First-principles data

## β-gallium(III) oxide (C2/m), Fe atom occupying a Ga lattice site neighboring a H interstitial, charge 0, spin 2, on the Ga site with 6 O at a mean 2.00 Å, about C1 symmetry, nucleus: Ga with 4 O at 1.81 to 1.86 Å, 3.38 Å from the atom with the most spin
r²SCAN on HSE06 geometries results
⁶⁹Ga nuclear quadrupole coupling eQV_zz/h: 16.5 MHz
Voronoi spin population of the atom: 0.006 electrons

## α-gallium nitride, As atom occupying a N lattice site neighboring a Li atom occupying a Ga lattice site, charge -1, spin 1/2, about C3v symmetry, nucleus: Ga with 4 N at 1.96 to 1.97 Å, 3.49 Å from the atom with the most spin
HSE06 results
⁶⁹Ga nuclear quadrupole coupling eQV_zz/h: 5.54 MHz
electric field gradient asymmetry parameter: 0.00
Voronoi spin population of the atom: 0.004 electrons
site-projected net spin of p character (PAW sphere): -0.002 electrons